Computed values

With r2SCAN, we obtain for Zr5NiSb3 (P6_3/mcm) a total magnetic moment per atom of 0.00 μ_B/atom.
With r2SCAN, we obtain for FeZn6 (Fm-3m) a total magnetic moment per atom of 0.00 μ_B/atom.
Calculations on D019 Ti3Ga with r2SCAN yield a total magnetic moment per atom of 0.00 μ_B/atom.
With r2SCAN, we obtain for Ba4Bi2O9 (P6_3/mmc) a total magnetic moment per atom of 0.00 μ_B/atom.
Calculations on Sr2P2Se6 (P2_1/c) with r2SCAN yield a total magnetic moment per atom of 0.00 μ_B/atom.
Calculations on K2ZnO2 (Ibam) with r2SCAN yield a total magnetic moment per atom of 0.00 μ_B/atom.
Calculations on TmFe4B (P6/mmm) with r2SCAN (remark: 4f moments left out) yield a total magnetic moment per atom of 1.39 μ_B/atom. In experiments on TmFe4B (P6/mmm), the saturation moment per atom is 0.193 μB (CeCo4B type, 4.2 K).
Calculations on cobalt antimony sulfide (P2_13) with r2SCAN+rVV10 yield a total magnetic moment per atom of 0.00 μ_B/atom.
With r2SCAN+U, we obtain for rutile-type nickel fluoride a total magnetic moment per atom of 0.00 μ_B/atom.
With r2SCAN, we obtain for Ti3Zn2Al2 (I4/mmm) (remark: the magnetic order is undecided) a total magnetic moment per atom of 0.00 μ_B/atom.
Calculations on Ca4Mg3H14 (P-62m) with r2SCAN yield a total magnetic moment per atom of 0.00 μ_B/atom.
With HSE06, we obtain for K2MnGe3O8 (R3m) a total magnetic moment per atom of 0.00 μ_B/atom.
Calculations on HfV3O9 (Cc) with r2SCAN+U (remark: the magnetic order is undecided) yield a total magnetic moment per atom of 0.08 μ_B/atom.
With r2SCAN, we obtain for Hg2Cd3SeS4 (I-4m2) a total magnetic moment per atom of 0.00 μ_B/atom.
With r2SCAN, we obtain for rutile magnesium fluoride a total magnetic moment per atom of 0.00 μ_B/atom.
Calculations on Na2PdH4 (I4/mmm) with r2SCANh yield a total magnetic moment per atom of 0.00 μ_B/atom.